{"formula": "Rb2TcOF4", "sg": "Immm, no. 71", "xc": "r²SCAN", "cell volume per atom [Å³/atom]": 19.6}
{"formula": "KCo2As2", "sg": "I4/mmm, no. 139", "xc": "r²SCAN", "cell volume per atom [Å³/atom]": 19.1}
{"formula": "Rb2Cr3S4", "sg": "Cm, no. 8", "xc": "r²SCAN", "cell volume per atom [Å³/atom]": 25.3}
{"formula": "Ba2TiReO6", "sg": "P6_3mc, no. 186", "xc": "r²SCAN", "theoretical density [g/cm3]": 7.25, "decomposition energy (negative if stable) [meV per atom]": 42, "cohesive energy of the solid [eV/atom]": 6.17}